VTaO4 (I41md), neutral point defect Vac_Ta, 36-atom cell, from the pure elements by DFT-r2SCAN -> formation energy 7.11 eV
CsAuNH3 (C2/c), point defect Cd_Au, 1 in 8 by DFT-PBEsol (remark: doubtful) -> total spin magnetic moment of the cell 0.332 Bohr magnetons, maximum local spin moment 0.022 Bohr magnetons